First-principles data

Co2 Ge2 Pd1 Pt1 in P4mm; GGA-PBEsol; mean density of states in a window of roughly ±0.4 eV centred on E_F: 0.982 states/eV per atom; electron spin polarization in an energy window around E_F: -35.38 %; maximum site-projected spin moment: 0.439 μ_B
Ca3 Ga3 Ge1 Pd2 in P31m; rev-vdW-DF2; mean density of states in a window of roughly ±0.4 eV centred on E_F: 0.399 states/eV per atom
Al2 Ta1 Ti1 in P4/mmm, Zn incorporated on the Al sublattice, 1 in 16; BEEF-vdW; mean density of states in a window of roughly ±0.4 eV centred on E_F: 0.641 states/eV per atom
Hf3 Se5 Sn2 Te5 in P1; r2SCAN+D3(BJ); mean density of states in a window of roughly ±0.4 eV centred on E_F: 0.165 states/eV per atom
Ni8 Pb1 Sn3 Yb4 in P4/mmm; AM05 (remark: doubtful); mean density of states in a window of roughly ±0.4 eV centred on E_F: 0.634 states/eV per atom
O6 Ti3 V1 in Pm; r²SCAN; mean density of states in a window of roughly ±0.4 eV centred on E_F: 0.348 states/eV per atom; electron spin polarization in an energy window around E_F: -19.45 %; maximum site-projected spin moment: 1.234 μ_B
Nb₂AlC MAX phase; HSE; mean density of states in a window of roughly ±0.4 eV centred on E_F: 0.288 states/eV per atom
Al3 Co3 Nb1 Ta1 in P4mm, neutral Al-site vacancy (12-fold site), 32-atom cell; r2SCAN+rVV10; mean density of states in a window of roughly ±0.4 eV centred on E_F: 0.646 states/eV per atom; electron spin polarization in an energy window around E_F: -4.13 %; net μ_spin per cell: 13.77 μ_B; maximum site-projected spin moment: 1.534 μ_B
Au2 In1 in I4/mmm, Ni incorporated on the Au sublattice, 1 in 18; HSE; mean density of states in a window of roughly ±0.4 eV centred on E_F: 0.299 states/eV per atom
Hf3 Se6 Te2 Ti1 in P2/m; r2SCAN+D3(BJ); mean density of states in a window of roughly ±0.4 eV centred on E_F: 0.252 states/eV per atom
C1 O4 Ti8 in P-4m2; LDA; mean density of states in a window of roughly ±0.4 eV centred on E_F: 0.674 states/eV per atom
Chevrel-phase Mo₆SnSe₈, Sb incorporated on the Sn sublattice, 1 in 4; LDA; mean density of states in a window of roughly ±0.4 eV centred on E_F: 0.451 states/eV per atom
Al3 Nb1 Ti2 in Cmmm, Zn incorporated on the Al sublattice (next to 4 Al, 2 Nb and 6 Ti), 1 in 18; AM05; mean density of states in a window of roughly ±0.4 eV centred on E_F: 0.716 states/eV per atom
Fe3Co in I4/mmm, neutral Co vacancy, 32-atom cell; SCAN+rVV10; mean density of states in a window of roughly ±0.4 eV centred on E_F: 0.601 states/eV per atom; electron spin polarization in an energy window around E_F: -50.31 %; net μ_spin per cell: 76.56 μ_B; maximum site-projected spin moment: 2.841 μ_B
BaMg6Sn2 in P4/mmm, Ag substituting for Mg (14-fold site), 1 in 24; r²SCAN; mean density of states in a window of roughly ±0.4 eV centred on E_F: 0.306 states/eV per atom
TiCoNiAl in F-43m, Au substituting for Co, 1 in 8; MS-B86bl; mean density of states in a window of roughly ±0.4 eV centred on E_F: 0.823 states/eV per atom